Computed values

crystal & space group & system & functional & calculated band gap [eV] \\
\hline
MgMoTi$_2$ & P4/mmm, No. 123 & - & optPBE-vdW & 0.00 \\
Au$_2$Ge$_2$Sr (110) & P4/nmm, No. 129 & slab thickness = 4.4 Å & HSE12s & 0.00 \\